First-principles data

With HSE06, we obtain for Sr4SnAs4 (P-43n) a calculated VBM–CBM gap of 1.4 eV.